Simulation summary

At the r2SCAN+rVV10 level, CoCp2 adsorbed on Ge(100)-(2×1), with one OH and one H on each dimer, and every OH on the same side of the row (undissociated, 0.78 molecules/nm²) (remark: the gap nearly closes, so it's sensitive to the cell and method) shows a shortest nonbonded distance from adsorbate Co to surface H of 2.67 Å, a largest change in Co-C bond length on adsorption of -0.059 Å and a largest change in C-C bond length on adsorption of -0.024 Å.